Computed values

Compound; Symmetry; System; Method; Remark; Electron affinity [eV]
tetragonal RbK2NbO4 (100) surface; I-42m, #121; 5.9 Å film; PBEsol; -; 1.18
SnPtSe4; -; nanosheet; r2SCAN; -; 4.72
monoclinic MgMnBi2S4Br2 (100) surface; C2/m, #12; 12.5 Å film; r2SCAN; not the ground state; 3.86
trigonal Ga2Al2NP3 (11-20) surface; P3m1, #156; 5.5 Å film; PBEsol; -; 4.33
monoclinic Ga2Al2PSb3 (010) surface; Cm, #8; 10.5 Å film; PBEsol; -; 4.37
triclinic NbSe2Cl2; P-1, #2; nanosheet, 2 layers; r2SCAN+D3(BJ); -; 4.13
tetragonal Tl4InBr5 (100) surface; I4/m, #87; 20.7 Å film; LDA; -; 3.47
BaAu2Si; I41/amd; (110) surface, 3.8 Å film; PBEsol; -; 3.39
HgZn2Se2Te; P3m1; (11-20) surface, 4.2 Å film; r2SCAN; -; 3.59
monoclinic CdSbP (100) surface; C2, #5; 4.4 Å film; PBEsol; -; 3.60
orthorhombic SrMg2O3 (010) surface; Immm, #71; 6.2 Å film; HISS+SOC; -; 1.32
orthorhombic Ba2HfOS3 (010) surface; Immm, #71; 7.5 Å film; r2SCAN+D3(BJ); -; 2.46
orthorhombic Cd2STe (010) surface; Pmc2_1, #26; 15.0 Å film; LDA; -; 4.75
CaAl2Si2-type BaMg2As2 (11-20) surface; -; 13.4 Å film; LDA; -; 2.67
orthorhombic PbBrI (100) surface; Pnma, #62; 8.7 Å film; r2SCAN+rVV10; -; 3.08
trigonal Rb2LiRhH6 (11-20) surface; P-3m1, #164; 5.9 Å film; HISS; -; 1.17
SrAu2SnSe4; I222; (010) surface, 7.9 Å film; HSE06; -; 4.04
Ag2WSe4; -; nanosheet; r2SCAN+rVV10; -; 3.99
MnTeMoO6; -; substitutional sulfur on the oxygen site (SO) (3-fold site) in a sheet, 1 in 24; HSE06; "not the ground state; doubtful"; 4.59
trigonal NaRhS2 (11-20) surface; P-3m1, #164; 7.2 Å film; LDA; -; 4.55
monoclinic CuSO4; P2_1/m, #11; nanosheet, 3 layers; rev-vdW-DF2; not the ground state; 7.05
ScCoH3; Cmcm; (100) surface, 3.4 Å film; HSE06; -; 2.19
rhombohedral RbLaS2 (11-20) surface; R-3m, #166; 8.5 Å film; SCAN+rVV10; -; 1.64
rhombohedral RbLi2BiCl6 (11-20) surface; R-3, #148; 13.1 Å film; BLYP+D3(BJ); doubtful: the cells may differ in a second way, such as a distortion that only some of them made, so their differences needn't come from the stated change; 3.43
Na3Ca2TaO6; Fddd; (001) surface, 14.6 Å film; optB88-vdW; -; 1.26
rhombohedral CsLi2BiBr6 (11-20) surface; R-3, #148; 3.5 Å film; PBEsol; -; 5.19
monoclinic BaC2 (010) surface; C2/c, #15; 7.1 Å film; PBEsol; doubtful: the cells may differ in a second way, such as a distortion that only some of them made, so their differences needn't come from the stated change; 2.23
rhombohedral BaSrTe2 (11-20) surface; R3m, #160; 4.7 Å film; TM; -; 2.30
heterogenite (HCoO2); R-3m, #166; (11-20) facet, 11.4 Å film; HSE06; -; 3.96
tetragonal BaIn2Te4 (100) surface; I422, #97; 12.7 Å film; r2SCAN+D3(BJ)-ATM; -; 4.10
tetragonal Sr4CaO5 (110) surface; I4/m, #87; 22.6 Å film; HSE06; doubtful: two programs disagree under PBEsol; 0.85
trigonal H2P2ZrO6; P-3, #147; nanosheet, 2 layers; rVV10; -; 2.26